Calculated properties

Mg<sub>3</sub>HfTi<sub>2</sub>N<sub>6</sub> (space group C2/m)
functional: r2SCAN meta-GGA
hole effective mass along the b axis: 0.41 m₀
a-axis hole effective mass: 0.42 m₀
out-of-plane hole effective mass (⊥ ab): 2.1 m₀

Ag<sub>2</sub>NpBr<sub>5</sub> (space group P1)
functional: r2SCAN+rVV10
hole eff. mass (4° from a): 4.3 m₀
hole effective mass at 7° from [1−1−1]: 12 m₀
hole effective mass at 6° from [01−1]: 49 m₀

K3CmO3 (space group Imma)
functional: r2SCAN meta-GGA
a-axis hole effective mass: 3.4 m₀
hole effective mass along the b axis: 16 m₀

Ba<sub>3</sub>Al<sub>3</sub>As<sub>5</sub> (space group R-3c)
functional: r2SCAN+rVV10
effective mass of holes in the a–b plane: 1.4 m₀
hole effective mass along [001]: 2.2 m₀